First-principles data

Crystal & Space group & Theory & Total magnetic moment per atom [μ_B/atom] \\
\hline
monoclinic YWN$_{3}$ & Cc & r2SCAN & 0.00 \\